Calculated properties

Compound	Space group	Functional	Result
hexagonal Ag2HfO3	P63	PET-MAD, harmonic, on a structure that the potential relaxed and DFT didn't	lowest optical phonon at Γ (negative if imaginary) by a learned potential 22 cm⁻¹; highest phonon at Γ without the LO shift by a learned potential 721 cm⁻¹; lowest phonon among the waves that double the cell (negative if imaginary) by a learned potential 14 cm⁻¹; most imaginary phonon (negative, or 0 if there is none) by a learned potential 0 cm⁻¹; top of the phonon spectrum by a learned potential 721 cm⁻¹; mean phonon frequency by a learned potential 277 cm⁻¹
orthorhombic CrAgIn8	Cmcm	DFT (r2SCAN)	density 7.44 g/cm³; cohesive energy 2.55 eV/atom; states at Fermi level 0.41 per eV per atom
monoclinic Cs7In5Si6O22	Pm	r2SCANh	calculated least direct gap 2.97 eV; density 5.04 g/cm³; energy above competing phases 105 meV/atom
trigonal InIrTe	P3m1	r2SCAN+rVV10	shear modulus 15 GPa; Young's modulus 42 GPa
tetragonal LaCoGe	P4/nmm	DFT (r2SCAN)	bulk modulus 62 GPa
monoclinic K4LiInSn3	Cc	DFT (r2SCAN)	net magnetic moment 0.00 μB per atom
monoclinic K2TeSe3	P21/c	r2SCAN+rVV10	formation energy -0.83 eV per atom
hexagonal Zr7B3	P63mc	DFT (r2SCAN)	net magnetic moment 0.00 μB per atom